{"compound": "B-Ta2O5(20-1)", "space_group": "#15", "system": "top layer O, then O (out of 3 O), Ta, O, 2 O (out of 3 O) and Ta, from the bulk band edges", "method": "HSE06", "electron affinity [eV]": 5.79, "observed": "Ta2O5 (phase not stated): electron affinity 3.2 eV"}
{"compound": "Sr2CoTaO6", "space_group": "Fm-3m", "system": "Co on Ta's site", "method": "r2SCAN with HSE06 band edges", "remark": "further charges may be stable", "emission width at 300 K (hole capture at charge -2) [eV]": 0.33}
{"compound": "AlGeTe3(10-11)", "space_group": "#162", "system": "top layer Te, then Ge, from the bulk band edges", "method": "HSE06", "ionization potential [eV]": 5.78}
{"compound": "Mg2IrSn", "space_group": "#194", "system": "Mg vacancy migration, path: the easiest that leads in all three directions", "method": "r2SCAN on a learned potential's paths", "migration barrier in all three directions [eV]": 0.48}